Simulation summary

At the HSE06 level, Be_C in 4H-SiC [#186] (4H polytype, charge +1, spin 3/2, on the quasi-cubic site of C, about C3v symmetry, nucleus: Si with 3 C at 1.85 Å and 1 Be at 2.11 Å, 2.11 Å from the atom with the most spin) (remark: this charge is never the stable one; the isotropic part lacks core polarization) shows a ²⁹Si a_iso of -21.6 MHz and a ²⁹Si dipolar hyperfine coupling T (A∥ = a_iso + 2T) of -13.5 MHz.